DFT results

Calculations on Zr2Pd9Ge (P4/mmm, tetragonal) with r2SCAN meta-GGA yield a mean interband ε″ (800–2500 nm) of 33.
Calculations on TlSb (C2/m, monoclinic) with r²SCAN+rVV10 yield a mean interband ε″ (800–2500 nm) of 16.
Calculations on PaSiB (P-6m2) with r2SCAN meta-GGA yield a mean interband ε″ (800–2500 nm) of 47.
Calculations on La2Pt3Zn (Fmmm, orthorhombic) with r2SCAN meta-GGA yield a mean interband ε″ (800–2500 nm) of 26.
With r2SCAN meta-GGA, we obtain for Sc8SiTe4Se3 (R-3m) a mean interband ε″ (800–2500 nm) of 13.
With r2SCAN meta-GGA, we obtain for Zr2AuAl2 (P4/mbm, tetragonal) a mean interband ε″ (800–2500 nm) of 26.
With r2SCAN meta-GGA, we obtain for CaAu11Al (C2/m, monoclinic) a mean interband ε″ (800–2500 nm) of 45.
With r2SCAN meta-GGA, we obtain for Cu5Au5In2 (C2/m, monoclinic) a mean interband ε″ (800–2500 nm) of 35.
With r2SCAN meta-GGA, we obtain for YMgIn (P63/mmc) a mean interband ε″ (800–2500 nm) of 31.
With r2SCAN meta-GGA, we obtain for LaAuSi2 (Cmcm, orthorhombic) a mean interband ε″ (800–2500 nm) of 30.
With r2SCAN meta-GGA, we obtain for CoIr3 (P4/mmm) a mean interband ε″ (800–2500 nm) of 79.
Calculations on PdPt4Cu (P4/mmm, tetragonal) with r2SCAN meta-GGA yield a mean interband ε″ (800–2500 nm) of 56.